DFT results

Crystal; System; Theory; Remark; Transition level above valence band of Si (+1/-1) [eV]; Transition level below conduction band of Si (+1/-1) [eV]; Transition level above valence band of amorphous SiO2 (+1/-1) [eV]; Transition level below conduction band of amorphous SiO2 (+1/-1) [eV]; Transition level above valence band of amorphous HfO2 (+1/-1) [eV]; Transition level below conduction band of amorphous HfO2 (+1/-1) [eV]
interstitial H near the interface of HfO2/SiO2 on Si(110); 1.2 Å into the Si from interface 1, the upper (110) face of Si against SiO2, bonded to 1 O at charge +1, bonded to 1 Si at charge -1; HSE06; "one site in one model; its depth differs with its charge; this method missed its lab check"; 0.85; 0.28; 4.39; 3.08; 3.70; 1.85